First-principles data

r2SCAN+rVV10 run on TlNbI3Br2Cl [Cc] finished: mass density = 5.14 g/cc, formation energy ΔEcp relative to the most competing phases = 14 meV/atom, cohesive energy per atom = 3.09 eV atom⁻¹
r2SCAN+rVV10 run on Y3Bi2Te3 [P4/nmm] finished: incompressibility = 53 GPa
r2SCAN meta-GGA run on KAgSnS3 [Pc] finished: theoretical band gap Eg = 1.40 eV [measured: KAgSnS3 (orthorhombic): band gap 2.43 eV]
r2SCAN meta-GGA run on thallium(I) nitrate-III [Pnma], (011)-oriented surface finished: specific surface energy = 0.17 J m⁻²